Computed values

## ScCoFeGe2 in I-4m2
MACE-MPA-0 (machine-learned potential) results
remark: without LO-TO splitting
ω_max(Γ): 273 cm^-1